Mg2PdF8 (C2/m) by r2SCAN meta-GGA → rms vibrational amplitude of magnesium along a single axis at T = 0 K 0.052 angstrom, rms vibrational amplitude of palladium along a single axis at T = 0 K 0.033 angstrom, rms vibrational amplitude of fluorine along a single axis at T = 0 K 0.061 angstrom
La6MgSn2S14 (P3), holes by HSE06 + SOC → S (600 K, doping 1e+18 cm⁻³) 587 μV/K, S (600 K, doping 1e+19 cm⁻³) 390 μV/K, S (600 K, doping 1e+20 cm⁻³) 209 μV/K, S (600 K, doping 1e+21 cm⁻³) 83 μV/K
ZrBr (R-3m) by HSE06 + SOC → 300 K conductivity-to-relaxation-time ratio (undoped) 0.62 ×10¹⁸ per Ω m s, 600 K conductivity-to-relaxation-time ratio (undoped) 4.4 ×10¹⁸ per Ω m s, 900 K conductivity-to-relaxation-time ratio (undoped) 9.4 ×10¹⁸ per Ω m s
Na2W2O7 (Cmc21) by r2SCAN meta-GGA → stiffness coefficient c11 375 GPa, stiffness coefficient c12 42.6 GPa, stiffness coefficient c13 72.0 GPa, stiffness coefficient c22 109 GPa, stiffness coefficient c23 27.3 GPa, stiffness coefficient c33 148 GPa
Mg2Si2As3P (C2) by r2SCAN + SOC → 900 K conductivity-to-relaxation-time ratio (undoped) 0.00044 ×10¹⁸ per Ω m s
CaRhIn4 (Pmma), electrons by HSE06 + SOC → S (900 K, doping 1e+18 cm⁻³) 2 μV/K, S (900 K, doping 1e+19 cm⁻³) 2 μV/K, S (900 K, doping 1e+20 cm⁻³) 2 μV/K, S (900 K, doping 1e+21 cm⁻³) 3 μV/K
LaNiZnSn2 (P4/nmm) by r2SCAN meta-GGA → maximum phonon energy 30 meV
SrCo3(PO4)3 (Imma), T/K = 300 by r2SCAN+U → lattice component of thermal conductivity (κ_l) 4.2 W/(m·K), k_L (no isotope scattering) 4.2 W/(m·K), phonon thermal conductivity for a grain size of 100 nm 2.9 W/(m·K), phonon thermal diffusivity D_ph 1.8 mm²/s, isochoric heat capacity Cv 2.37 MJ/(m³ K), heat-capacity-weighted anharmonic phonon linewidth as a percentage of frequency 1.6